Simulation summary

Crystal & Space group & Case & Functional & Remark & Result \\
\hline
θ-Al2O3 & C2/m & N on O's site, in its lowest form at each charge & r²SCAN & not checked against measurements & lowest diagonal component of the elastic dipole tensor in its principal axes, for charge state -1 and a Fermi level at the valence band edge (positive if it swells the crystal) 3.3 eV; intermediate principal component of the defect elastic dipole in charge state -1, Fermi energy at the valence-band maximum, positive for a defect that expands the host 4.5 eV; largest principal elastic dipole component, q = -1, Fermi level referenced to and set at the VBM (positive sign for lattice dilation) 5.5 eV \\
gaseous HCOCl⁻ & - & doublet, in loosely held pieces, anion of: formyl chloride & ωB97X-D3(BJ) & - & C partial atomic charge (Hirshfeld) -0.03 e; O partial atomic charge (Hirshfeld) -0.24 e; H partial atomic charge (Hirshfeld) 0.05 e; Cl partial atomic charge (Hirshfeld) -0.78 e; spin population (Hirshfeld) of the carbon atom 0.57; spin population (Hirshfeld) of the oxygen atom 0.28 \\
amorphous In-Ga-O with In:Ga = 1:1 & - & Ga atom (bonded to 5 O; 3.30 Å from the defect) at interstitial H (charge -1; as H on metal; nearest metals In at 1.8 Å, Ga at 2.1 Å, In at 2.3 Å, Ga at 3.3 Å and In at 3.4 Å) & HSE06 on r2SCAN geometries & such values missed their lab check; a learned potential made the glass; usually not the lowest form at this charge & gallium-71 quadrupolar coupling C_Q 17.3 MHz \\
H atom elimination from CHF2Cl upon gas-phase electron capture to leave the CF2Cl⁻ anion & - & - & PBE0-D3(BJ)//ωB97X-D3(BJ) & not checked against measurements & thermodynamic threshold energy at 0 K 2.31 eV \\
amorphous In-Zn-O with In:Zn = 1:3 & - & O atom (neighbours Zn at 2.04 Å (which has 4 O), In at 2.15 Å (5 O), In at 2.18 Å (5 O), In at 2.26 Å (6 O)), defect-free, melt-quenched sample 4, broadened by 1 eV, energy scale aligned to the experimental peak of ZnO & LAK with a full core hole on r2SCAN geometries & such values missed their lab check; a learned potential made the glass & onset energy of the oxygen K-edge NEXAFS spectrum at the 0.25 Mb level 532.00 eV; intensity-weighted mean energy of the O K-edge absorption (528–548 eV) 538.10 eV; oxygen K-edge absorption peak energy (1st of 3 peaks) 533.6 eV; energy of the 2nd of 3 maxima in the oxygen K-edge X-ray absorption spectrum 537.3 eV; E_peak (O K-edge absorption, peak 3 of 3) 546.0 eV \\
monoclinic HfO2 & P21/c & interstitial Au, charge +1, atom: Hf with 7 O at 2.06 to 2.25 Å and 1 Au at 2.65 Å, 2.7 Å from the defect & r²SCAN & - & net Bader charge on Hf in the ground state 2.58 e; change in Hf Bader charge relative to the perfect crystal -0.07 e \\
bare GaN(10-10) slab & - & etch step Br2(g) → Br (on 1 Ga) + Br (on 1 N) (Br2 breaking its Br-Br bond), A_cell = 0.99 nm² & r2SCAN+rVV10 & - & ΔZPE‡ (relative to the adsorbed state) 0.00 eV; zero-point energy correction to the TS energy with respect to the isolated reactants 0.02 eV; zero-point energy term in the adsorption energy of the pre-reaction complex 0.02 eV; zero-point term in the energy of reaction, referenced to the separated reactants 0.02 eV \\
perovskite BaTiO3 with 4 Sn for Ti in 8 formula units & - & one quasi-random cell, stress-free, space group Cc, pseudocubic axes a ≤ b ≤ c & GGA-PBEsol & not checked against measurements; the cell is polar, so this may be a frozen ferroelectric's response; includes local shifts around the defects & ionic contribution to the polarization based on formal charges 9.1 μC cm⁻² \\
ligand redistribution BCl3(g) + AlH(CH3)2(g) → BHCl2(g) + Al(CH3)2Cl(g) & - & - & PBE0-D3(BJ)//ωB97X-D3(BJ) & not checked against measurements & ΔH of reaction at 298 K -96.7 kJ/mol \\
Mo5Si3 (pentamolybdenum trisilicide) & I4/mcm & Mo-rich by 0.2 at.% & PBEsol + dilute-defect thermodynamics & the same calculation in r2SCAN missed its lab check on diffusion in compounds & effective activation energy for Mo interstitial-mediated diffusion in the basal plane at 300 °C (formation + migration) 6.34 eV; effective activation energy for Si interstitial-mediated diffusion in the basal plane at 300 °C (formation + migration) 6.91 eV \\
CH3CH2O on F-precovered Ir(111) (11.6 F/nm²) & - & slab cell with a surface area of 1.03 nm² & rev-vdW-DF2 & - & shortest O–Ir bond length between adsorbate and surface 2.16 Å; intramolecular C–H bond length of the adsorbed species 1.10 Å; C–C bond length in the adsorbate 1.50 Å; intramolecular C–O bond length of the adsorbed species 1.49 Å \\
gas-phase ligand exchange Ru(acac)2(CO)2 + Si2H6 → RuH(acac)(CO)2 + CH3C(O)CHC(CH3)OSiH2SiH3 & - & acac: acetylacetonate & transition-state theory with Eckart tunneling on PW6B95-D3(BJ)//ωB97X-D3(BJ) & not checked against measurements; part of the path wasn't followed, so the barrier may be higher & log10 of the bimolecular rate constant in cm³/(molecule·s) at 100 °C (high-pressure limit) -29.0; log10 of the bimolecular rate constant in cm³/(molecule·s) at 200 °C (high-pressure limit) -25.9; log10 of the bimolecular rate constant in cm³/(molecule·s) at 300 °C (high-pressure limit) -23.9; log10 of the bimolecular rate constant in cm³/(molecule·s) at 400 °C (high-pressure limit) -22.5 \\